Calculated properties

At the rev-vdW-DF2 level, the transfer of one H atom from adsorbed CH3C(CH2)CH2 to the Ru(10-15) surface to leave adsorbed trimethylenemethane (TMM) (tmm: trimethylenemethane) shows a length of the breaking C-H bond in the transition state of 1.48 Å, an absolute value of the transition-state imaginary frequency, frozen slab of 682 1/cm, a net QTAIM charge on the adsorbate in the transition state of -0.32 e and a zero-point vibrational energy correction to the forward reaction barrier of -0.12 eV.
According to rev-vdW-DF2, the reaction cyclo[CH(O)CH2CH2CHCHCH2CH2CH]* + O* → cyclo[CCH2CH2CHCH(O)CH2CH2CH]* + OH* on Ir(211) (remark: a lower path, on which other bonds change too, may exist) has a length of the breaking C-H bond in the transition state of 1.38 Å, a hydrogen-oxygen distance in the activated complex (bond being formed) of 1.22 Å, an absolute value of the transition-state imaginary frequency, frozen slab of 1416 1/cm, a net QTAIM charge on the adsorbate in the transition state of -0.91 e and a zero-point vibrational energy correction to the forward reaction barrier of -0.16 eV.
According to rev-vdW-DF2, the reaction C2H4* → CH2CH* + H* on Rh(211) has a length of the breaking C-H bond in the transition state of 1.66 Å, an absolute value of the transition-state imaginary frequency, frozen slab of 758 1/cm, a net QTAIM charge on the adsorbate in the transition state of -0.16 e and a zero-point vibrational energy correction to the forward reaction barrier of -0.13 eV.
At the rev-vdW-DF2 level, the reaction CH2C(O)CHC* + O* → CHC(O)CHC* + OH* on the Mo(110) surface shows a length of the breaking C-H bond in the transition state of 1.65 Å, a hydrogen-oxygen distance in the activated complex (bond being formed) of 1.12 Å, an absolute value of the transition-state imaginary frequency, frozen slab of 850 1/cm, a net QTAIM charge on the adsorbate in the transition state of -2.84 e and a zero-point vibrational energy correction to the forward reaction barrier of -0.13 eV.